hydroxyl-covered hexagonal La₂O₃(0001) bearing 10.0 OH groups per square nanometer, surface O atom (bonded to H and 2 La, and to Hf of the adsorbate; 0.1 Å above the adsorbate-free surface's top heavy atom) beside intact adsorbed HfCl4, coverage = 0.83/nm2
functional: r2SCAN on r2SCAN+rVV10 geometries
remark: one of several forms of this termination; the surface is metastable, as it has a lower form; a bond of the surface opens; a little less sure, as it converged slowly
Bader charge on core-ionised O, counting the hole's positive charge: -0.85 e

monoclinic gallium oxide, aluminum on the gallium site adjacent to zinc on the gallium site (Al_Ga–Zn_Ga), charge -1, on the Ga site with 6 O at 1.94 to 2.07 Å, atom: O with 1 Ga at 1.81 Å, 1 Al at 1.84 Å and 1 Zn at 2.03 Å, 1.8 Å from the defect
functional: r2SCAN meta-GGA
ground-state Bader charge of O: -1.41 e
change in O Bader charge relative to the perfect crystal: -0.11 e

hydroxylated α-cristobalite SiO₂(101) (single silanols, 4.9 OH/nm²), O atom (in F4HO2W; bonded to O and W) of the adsorbed product of the step O-WF5* + H2O2 → O-WF4(OOH)* + HF (earlier: WF6 binds at O-H and loses F as HF), coverage = 0.61/nm2
functional: r2SCAN on r2SCAN+rVV10 geometries
remark: the product may have lower forms
Bader charge on O in the ground state: -0.53 e

HfZrO₄ (HZO) (#7), titanium on the hafnium site adjacent to yttrium on the hafnium site (Ti_Hf–Y_Hf), polar orthorhombic phase, alternating Hf/Zr (001) layers, charge state -1
functional: r2SCAN meta-GGA
Bader partial charge q on one oxygen atom lying 4.1 Å from the defect center: -1.35 e
Bader partial charge q on one oxygen atom lying 4.3 Å from the defect center: -1.33 e

TiO₂ (titanium dioxide) (#141), anatase structure
functional: r2SCAN meta-GGA
O Bader charge in its OTi_3 coordination unit: -1.18 e
Ti Bader charge in its TiO_6 coordination unit: 2.37 e